Computed values

Crystal & Case & Theory & Remark & Result \\
\hline
interstitial C near the interface of nitrided SiO2 on 4H-SiC(11-20) & 5.3 Å into the amorphous SiO2 from interface 2, bonded to 1 O + 1 Si at charge +2, bonded to 1 O + 2 Si at charge -1 & HSE06 & one site in one model & total spin magnetisation in charge state +1 1 μB; d(C–O), shortest bond of the C atom, q = +1 1.164 Å; IAO partial charge on C (charge state +1) -0.02 e; Hirshfeld spin moment of the O atom carrying the most spin, charge state +1 0.40 μB \\
single F atom adsorbed on free-standing puckered SnSe monolayer & - & HSE06 & such sites, shapes and spins missed their lab check & spin magnetic moment per supercell, charge state +1 0.0 μB; nearest-neighbor distance of the F atom (to Sn) in the +1 charge state 1.92 Å; height of the F atom above the outermost atomic plane (q = +1) 1.28 Å; F Bader charge, charge state +1 -0.73 e; spin magnetic moment per supercell, charge state 0 1 μB; nearest-neighbor distance of the F atom (to Sn) in the 0 charge state 1.97 Å \\
interstitial O at the interfaces of SiO$_2$ on both polar surfaces of Al$_{0.25}$Ga$_{0.75}$N & 5.1 Å into the Al0.25Ga0.75N from interface 2, the N face, (000-1), of Al0.25Ga0.75N against SiO2, bonded to 2 Al + 2 Ga at charge +2, bonded to 3 Al at charge -2 & HSE06 & one site in one model & total spin magnetisation in charge state 0 0.00 μB; d(O–N), shortest bond of the O atom, q = 0 1.437 Å; IAO partial charge on O (charge state 0) -0.57 e \\
Ge vacancy near the interface of pseudomorphic Si on Si0.75Ge0.25(001) & depth in Si$_{0.75}$Ge$_{0.25}$ = 7.5 Å relative to interface 1, first-shell neighbours 2×Ge, 2×Si & HSE06 & one site in one model & total spin magnetisation in charge state -1 1 μB; smallest Ge-Ge interatomic distance across the vacant site (charge state -1) 3.38 Å; Hirshfeld spin moment of the Ge atom carrying the most spin, charge state -1 0.25 μB \\
As-site Ga near the Al$_2$O$_3$/GaAs(001) interface with arsenic-terminated GaAs & 1.5 Å into the GaAs from interface 2, the lower As-terminated (001) face of GaAs against Al2O3, at a site bonded to 1 Al + 1 As + 2 Ga & HSE06 & one site in one model & total spin magnetisation in charge state +2 0.00 μB; d(Ga–As), shortest bond of the Ga atom, q = +2 2.515 Å; IAO partial charge on Ga (charge state +2) 0.03 e \\
H interstitial near where pseudomorphic Al$_{0.25}$Ga$_{0.75}$As meets the (001) face of GaAs & 2.8 Å into the Al0.25Ga0.75As from interface 1, bonded to 1 As + 1 Ga at charge +1, bonded to 1 Al at charge -1 & HSE06 & one site in one model; its depth differs with its charge & total spin magnetisation in charge state +1 0.00 μB; d(H–As), shortest bond of the H atom, q = +1 1.528 Å; IAO partial charge on H (charge state +1) -0.05 e \\
C_O with added H near the a-Al$_2$O$_3$/a-InGaZn$_4$O$_7$ interface & distance from interface 1 into the amorphous Al$_2$O$_3$: 0.3 Å & HSE06 & one site in one model; the passivant doesn't stay bonded at the defect & total spin magnetisation in charge state +7 0.00 μB \\
Al vacancy near the pseudomorphic Al$_{0.5}$Ga$_{0.5}$N/GaN(0001) interface & 1.0 Å into the Al$_{0.5}$Ga$_{0.5}$N from interface 2, the N-face (000-1) of GaN against Al$_{0.5}$Ga$_{0.5}$N, site bonded to 4 N & HSE06 & one site in one model; the defect moves or rebonds away from this site & total spin magnetisation in charge state +3 0.00 μB; smallest N-N interatomic distance across the vacant site (charge state +3) 1.26 Å \\
Ga_As centre near the interface of Al$_2$O$_3$-capped In$_{0.5}$Ga$_{0.5}$As(110) & In$_{0.5}$Ga$_{0.5}$As side of interface 2 (lower (110) face, against Al$_2$O$_3$), 9.1 Å deep, coordinated by 2 Ga + 2 In & HSE06 & one site in one model & total spin magnetisation in charge state -1 1 μB; shortest bond length of the Ga atom, to Ga, charge state -1 2.402 Å; IAO partial charge on Ga (charge state -1) -0.33 e; Hirshfeld spin moment of the Ga atom carrying the most spin, charge state -1 0.23 μB \\
an As vacancy near the interface of pseudomorphic In0.5Al0.5As on In0.5Ga0.5As(001) & 0.7 Å into the In0.5Ga0.5As from interface 1, at a site bonded to 1 Al + 1 Ga + 2 In & HSE06 & one site in one model; the defect moves or rebonds away from this site & total spin magnetisation in charge state -3 0.00 μB; min. Ga-In distance across vacancy (charge state -3) 2.68 Å \\
V_N near the SiO$_2$/GaN interface on the polar faces of GaN & 0.7 Å into GaN from interface 2, N-polarity (000-1) face of GaN touching SiO$_2$, 3 bonds to Ga and 1 to Si & HSE06 & one site in one model; the defect moves or rebonds away from this site & total spin magnetisation in charge state +3 0.00 μB; min. Si-Ga distance across vacancy (charge state +3) 3.03 Å \\
an extra W atom in amorphous Si2N2O & charge 0, mean over cells & r2SCAN & a learned potential made the glass; the guest binds to a flaw of the glass in some cells & initial-state total magnetic moment for migration 2 μB; nearest-neighbour distance of W in the initial state of migration 1.97 Å; E$_{strain}$(IS) of the amorphous host, migration 7.23 eV \\